Simulation summary

At the PBEsol level, Chevrel-phase LiMo₆Se₈ (+2% uniaxial strain along [1-100]) (remark: doubtful: the cell may not be fully relaxed) shows a min. Li–1NN distance of 2.507 Å and a maximum first-shell bond length around lithium of 2.507 Å.

At the PBEsol level, LiCrS₂ in C2/m shows a min. Li–1NN distance of 2.538 Å and a maximum first-shell bond length around lithium of 2.566 Å.